Calculated properties

## Al(acac)3 adsorbed on α-cristobalite SiO2(101) with 4.9 single silanols per nm², molecular adsorbate, areal density 0.61 nm⁻²
rev-vdW-DF2//r²SCAN+rVV10 results
remark: the same calculation in r2SCAN+rVV10 missed its lab check
adsorption energy (negative if bound): -1.30 eV

## MeOH adsorbed on Ru(0001), with a quarter layer of O in hcp hollows (2×2), molecular adsorbate, areal density 0.99 nm⁻²
RPBE results
remark: not checked against measurements
adsorption energy (negative if bound): -0.33 eV

## hydroxylated α-Al2O3(0001) (15.3 bridging OH per nm²) with adsorbed CCl4, molecular adsorbate, areal density 0.73 nm⁻²
r²SCAN+rVV10 results
remark: not checked against measurements
adsorption energy (negative if bound): -0.43 eV

## SiH3(NEt2) adsorbed on bare monoclinic HfO2(-111), coverage 0.76 per nm², intact
HSE06-D3//r²SCAN+rVV10 results
remark: not checked against measurements
adsorption energy (negative if bound): -2.04 eV

## C2H2 adsorbed on Si0.5Ge0.5(100)-(2×1), with one H on each dimer atom, coverage 0.82 per nm², intact
RPBE-D3//r²SCAN+rVV10 results
remark: not checked against measurements; one random arrangement of the alloy; at best metastable, as a reacted form is lower in r2SCAN+rVV10
adsorption energy (negative if bound): -0.15 eV

## Si(100)-(2×1) with one H on each dimer atom and adsorbed NH2, molecular adsorbate, areal density 0.85 nm⁻²
r²SCAN+rVV10 results
remark: not checked against measurements; at best metastable, as a reacted form is lower in r2SCAN+rVV10; a bond of the surface opens
adsorption energy (negative if bound): -1.69 eV

## HfI4 on β-Si3N4(0001) (6.0 F/nm², 6.0 NH/nm²), molecular adsorbate, areal density 0.67 nm⁻²
rev-vdW-DF2//r²SCAN+rVV10 results
remark: not checked against measurements
adsorption energy (negative if bound): -0.47 eV

## atomic Cl adsorbed on Al/Ni-terminated NiAl(110) precovered with 6.4 CH per nm², slab area 0.94 × 10⁻¹⁴ cm² per cell
rev-vdW-DF2 results
remark: this method missed its lab check on clean surfaces; the surface itself rearranges; the layer has a lower arrangement that the search missed
adsorption energy (negative if bound): -3.39 eV
change in adsorption energy from the clean surface (positive if weaker): -0.07 eV

## MeCHO adsorbed on bare Mo(110), molecular adsorbate, areal density 0.89 nm⁻²
rev-vdW-DF2 results
remark: the same calculation in r2SCAN+rVV10 missed its lab check
adsorption energy (negative if bound): -2.14 eV

## TiI4 on the Si-terminated TiSi2(111) slab (Strukturbericht C54, initial Ti adatom density 17.6 per nm²), slab area 1.36 × 10⁻¹⁴ cm² per cell
RPBE//rev-vdW-DF2 results
remark: the same calculation in rev-vdW-DF2 missed its lab check on clean surfaces; an adsorbed state may be short-lived; it may split as it lands
adsorption energy (negative if bound): -4.48 eV

## SiMe3(NHSiMe3) adsorbed on AlN(0001), with NH2 on three in four of the top Al atoms and NH3 on the rest, molecular adsorbate, areal density 1.00 nm⁻²
HSE06-D3//r²SCAN+rVV10 results
remark: not checked against measurements; the slab has an unscreened polarization field
adsorption energy (negative if bound): -0.70 eV

## atomic Cl adsorbed on fluorinated anatase TiO2(001), with 4.7 terminal F per nm², 0.78/nm² coverage
rev-vdW-DF2//r²SCAN+rVV10 results
remark: not checked against measurements; distant slab atoms move, so it may depend on the cell's size; the real surface's reconstruction is left out
adsorption energy (negative if bound): -0.69 eV
adsorption energy (against half a free Cl2 molecule): 0.73 eV

## atomically adsorbed chlorine on bare β-Mo2N(001), 0.69/nm² coverage
RPBE results
remark: the same calculation in r2SCAN+rVV10 missed its lab check; the surface is metastable, as it has a lower form; a bond of the surface opens
adsorption energy (negative if bound): -3.76 eV
adsorption energy (against half a free Cl2 molecule): -2.46 eV

## SiF2 adsorbate on the silicon-terminated (112) face of tetragonal-phase MoSi2
r²SCAN+rVV10//rev-vdW-DF2 results
remark: the same calculation in rev-vdW-DF2 missed its lab check
adsorption energy (negative if bound): -2.23 eV
formation energy (against HF(g), SiH4(g) and H2(g)): -3.09 eV

## adsorbed PF3 on Rh(111) with preadsorbed Cl at 6.0 atoms/nm², slab area 1.01 × 10⁻¹⁴ cm² per cell
optB88-vdW//rev-vdW-DF2 results
remark: the same calculation in rev-vdW-DF2 missed its lab check on clean surfaces
adsorption energy (negative if bound): -1.68 eV
change in adsorption energy from the clean surface (positive if weaker): 0.13 eV

## N2 on clean β-Ga2O3(010), molecular adsorbate, areal density 0.73 nm⁻²
HSE06-D3//r²SCAN+rVV10 results
remark: the surface is metastable, as it has a lower form
adsorption energy (negative if bound): -0.35 eV